DFT results

r²SCAN gives HfTi2Os in Fm-3m, No. 225 a volume of 16.7 Å³/atom.
HSE06 gives orthorhombic ZnGeN2 in Pna2_1, No. 33 a net magnetic moment μ of 0.00 Bohr magnetons per atom.
r²SCAN predicts that Ga2Ti2Sn2O9 in P21 has a volume of 13.2 Å³/atom.
r²SCANh predicts that Ba4Sb2Te in I-42d, No. 122 has a heat of formation of -1.63 eV atom⁻¹.
GGA-PBEsol predicts that a (105)-oriented surface of Ta3Re4Al in I4/mmm, No. 139 has an E_vac − E_F of 4.12 eV.
r²SCAN+rVV10 gives Cs3Ca2F7 in P4/mmm a B_0 of 47 GPa.
r²SCAN predicts that CuMnS2 in Cm, No. 8 has a B_0 of 81 GPa.
HSE06 predicts that Pb7TcS24 in Cm, No. 8 has a calculated E_g of 0.35 eV.
r²SCAN predicts that SrSc7As4S4 in Pmmm, No. 47 has a volume of 20.2 Å³/atom.
r²SCAN gives CaMgHf2N4 in P2/c, No. 13 a volume of 12.0 Å³/atom.
r²SCAN predicts that SrLaPt6P2 in P4/nmm, No. 129 has a B_0 of 150 GPa.
G₀W₀@r²SCAN predicts that Cs3K3Ba4Ta2O12 in F222, No. 22 has a bandgap calculated with G0W0 of 4.15 eV.
r²SCAN gives Hf13TaAs14 in P6_3, No. 173 an elastic shear modulus of 74 GPa and a modulus of elasticity of 189 GPa.
vdW-DF-cx predicts that Ta2ReAu2 in I4/mmm, No. 139 has a volume of 16.6 Å³/atom.
HSE06 gives KLi2SbTe4 in I-42m, No. 121 a calculated E_g of 0.82 eV.
r²SCAN+rVV10 predicts that In2GeTe in P-4m2 (face: (0 0 1)) has a relative area of the {001} form in the equilibrium morphology of 0.0 %.
HSE06 predicts that SrCe2O4 in I-42d, No. 122 has a calculated direct band gap of 3.55 eV and a calculated fundamental gap including spin–orbit effects of 3.48 eV.
HSE06 predicts that Mo2Si2Te7 in P312 has a calculated direct band gap of 1.55 eV and a calculated fundamental gap including spin–orbit effects of 1.34 eV.
r²SCAN predicts that Mn2TaAl in Fm-3m, No. 225 has a net magnetic moment μ of 1.15 Bohr magnetons per atom.
r²SCAN gives a (150)-oriented surface of Hf2ZrAlN in Cmcm, No. 63 a surface energy per unit area of 2.15 J m-2.
the study of doping limits (r²SCAN, against HSE06's band edges) gives SrCa2Ti2O7 in Cmc21 a p-type doping limit above the VBM of 1.25 eV and a CBM energy minus n-type Fermi-level pinning energy of -1.12 eV.
r²SCAN predicts that Cu24Al7As in Pm-3m, No. 221 has a calculated E_g of 0.00 eV.
r²SCAN+rVV10 predicts that a (110)-oriented surface of (CO2)(TeF6) in P2/m, No. 10 has a surface energy per unit area of 0.11 J m-2.
HSE06 gives Pb2Co3VF12 in R3 a heat of formation of -2.54 eV atom⁻¹.
r²SCAN+rVV10 gives antiperovskite Ni3InN a B_0 of 210 GPa.
r²SCAN+rVV10 predicts that the (10-13) surface of AgI in P-3m1 has a surface energy per unit area of 0.19 J m-2.
r²SCAN predicts that ZrTiZn4 in F-43m, No. 216 has a mass density of 7.07 g cm⁻³, an energy relative to the most stable decomposition products of -5 meV/atom, a cohesive energy of 3.05 eV atom⁻¹ and a DOS at E_F of 0.37 per eV per atom.
r²SCAN gives Nb7In2C6 in P-3m1 a heat of formation of -0.57 eV atom⁻¹.
r²SCAN gives a (1110)-oriented surface of TiNi6Pt4ZnAl8 in P4/mmm, No. 123 a r2SCAN-calculated energy of nondissociative adsorption of CH4 of -0.29 eV.
GGA-PBEsol predicts that Cr4C3N in P-6m2, No. 187 has a volume of 8.0 Å³/atom.
r²SCAN gives a (010)-oriented surface of Bi2BeS4 in P2_1/c, No. 14 a surface energy per unit area of 0.25 J m-2.
band alignment in G0W0 (on r²SCAN's bands) gives a (110)-oriented surface of RbAu in F-43m, No. 216 (remark: about 0.5 eV less on a face of like energy) a G0W0 ionization potential of 6.75 eV and a G0W0 electron affinity of the most stable surface of 1.52 eV.